wurtzite gallium nitride in P63mc, B at the Ga position adjacent to Fe at the Ga position, charge -1, spin 2, about C1 symmetry, nucleus: Fe with 4 N at 2.04 to 2.08 Å, part of the defect and with the most spin; DD-PBE0 on HSE06 geometries (remark: transition-metal guests' couplings missed their lab check; the orbital term is left out, and may be large); isotropic ⁵⁷Fe hyperfine coupling a -13.9 MHz; axial ⁵⁷Fe hyperfine coupling b (A∥ = a + 2b) -5.34 MHz
Si–Si bond-breaking reaction between water and SiF3-Si(SiH3)(GeH3)2 (a cluster representing SiGe) under aqueous conditions, pure water, 3 explicit water molecules added, via the associative pathway; PBE0-D3(BJ)/SMD//B3LYP-D4 (remark: this method missed its lab check; the change with temperature is unreliable); log10 of the Eyring rate per bond in s⁻¹ (80 °C, in pure water) 1.0; log10 of the Eyring rate per bond in s⁻¹ (160 °C, in pure water) 1.6
zinc blende gallium phosphide in F-43m, Al interstitial defect, defects of charge +1, ignoring scattering from mobile carriers; HSE06 (partly with r2SCAN force constants) + T-matrix and Boltzmann transport (remark: the same calculation in r2SCAN missed its lab check on dopants that give free carriers; the defect's scattering is probably a little low; may not be converged in the phonon mesh); threshold defect concentration (lowering the lattice thermal conductivity at 300 K by 10%) 1e+18 cm⁻³; threshold defect concentration (lowering the lattice thermal conductivity at 300 K by 50%) 2.3e+19 cm⁻³
bare (110)-oriented tungsten surface, ordered monolayer of the phosphonic acid C7H9O3P (R-PO(OH)2 → RPO3H* + ½ H2, R = benzyl); r2SCAN+rVV10 on rev-vdW-DF2 geometries (remark: this kind of calculation missed its lab check); packing density with the lowest energy per molecule (out of 3.54, 4.04 and 4.72) 4.04 molecules/nm²
oxidation of the Si-Si bond in the silicon cluster model SiH(SiH3)2-SiH3 by aqueous H2O2/HCl, 3 additional explicit water molecules, 1 M preassociated etchant, single-step oxidation; ωB97M-V/SMD//B3LYP-D4 (remark: this method missed its lab check); Gibbs energy of the transition state relative to the separated reactants (2 Si-O bonds form, Si-Si breaks, O-O breaks and 2 H transfers, 25 °C) 142.0 kJ/mol
amorphous Ga2O3, O atom (bonded to 3 Ga; 2.68 Å from the defect) at an O vacancy holding two H (charge +2; as one H on metal and a hydroxyl; the missing O was bonded to 3 Ga; nearest metals Ga at 1.9 Å, Ga at 2.3 Å, Ga at 2.5 Å, Ga at 2.7 Å and Ga at 2.9 Å); r2SCAN meta-GGA (remark: such values missed their lab check; a learned potential made the glass); quadrupole coupling C_Q of ¹⁷O 5.36 MHz; field-gradient asymmetry η 0.47
a-In-W-O (In:W = 14:1) containing an H_i defect; HSE06 (relaxed in HSE06) (remark: a learned potential made the glass; not checked against measurements; the RPA puts such levels lower in energy; single trapped electrons weren't searched, and may be lower in hybrids; some of its traps are shallow in r2SCAN, and may ionise in a larger cell); standard deviation over sites of the transition level (+1/-1) 0.17 eV; standard deviation over sites of the transition level (+1/-1, after any downhill hop at each charge) 0.15 eV
rutile SnO2(110) fluorinated to a coverage of 9.3 F atoms/nm², reaction Sn(tfac)* + 3 F* → Sn vacancy + SnF3(tfac)(g) (tfac = trifluoroacetylacetonate) at a top Sn atom (originally bonded to 5 O and 1 F), surface area of 1.29 nm² per cell; HSE06-D3(BJ)//r2SCAN+rVV10 (remark: not checked against measurements; sensitive to the slab's thickness); desorption energy of the etch product 5.21 eV
the reaction N2O* → NO* + N* on Mo(110) precovered with 2.3 acac per nm², 1.75 nm² cell, acac: acetylacetonate; harmonic transition-state theory on RPBE//rev-vdW-DF2 (remark: the layer has a lower arrangement that the search missed; the barrier may be too high, as the path starts above the reactants' lowest state; the layer rearranges into a higher form than its reference, and a lower one may exist); log10 of the backward rate constant in s⁻¹ (300 °C, per site at unit coverages) -8.6; log10 of the reaction probability per collision from the gas (300 °C, if the layer doesn't block it) 0.0
bare Ta(110), Mg atom (in C10H8Mg; bonded to 7 C, and to 3 Ta of the surface) of reacted MgCp2 (split into C10H8Mg (on Ta) and 2 × H (on Ta)), coverage 0.81 per nm²; r2SCAN on r2SCAN+rVV10 geometries (remark: other products may be lower); Bader charge of Mg (ground state) 1.56 e; Bader charge of Mg (with the core hole, counting its charge) 1.22 e; adsorbate's gain of Bader electrons with the core hole (which overstates the charge transfer) 1.34
In-Ga-Zn oxide (amorphous, 3:2:1 metal atomic ratio), Ga atom (bonded to 4 O; 3.81 Å from the defect) at an O vacancy (charge 0; the missing O was bonded to 2 In, 1 Ga and 1 Zn; nearest metals Zn at 1.5 Å, Ga at 1.7 Å, In at 2.2 Å, In at 2.7 Å and In at 3.2 Å); r2SCAN meta-GGA (remark: such values missed their lab check; a learned potential made the glass; the sign means little, as η is near 1); quadrupole coupling C_Q of ⁷¹Ga -16.8 MHz; field-gradient asymmetry η 0.98
HCOOH(a) → HCOO(a) + H(a) on the Rh(100) facet; harmonic transition-state theory on rev-vdW-DF2 (remark: this method missed its lab check on barriers); log10 of the forward rate constant in s⁻¹ (200 °C) 10.5; log10 of the forward rate constant in s⁻¹ (300 °C) 11.0; log10 of the forward rate constant in s⁻¹ (400 °C) 11.3; log10 of the backward rate constant in s⁻¹ (300 °C, per site at unit coverages) 4.7; log10 of the reaction probability per collision from the gas (300 °C) 0.0